{"formula": "ordered Mg0.75Zn0.25O", "sg": "P3m1", "xc": "HSEsol", "calculated largest spacing between adjacent energy levels near the Fermi level [eV]": 3.773, "calculated energy separation between the highest filled and lowest empty states [eV]": 3.773}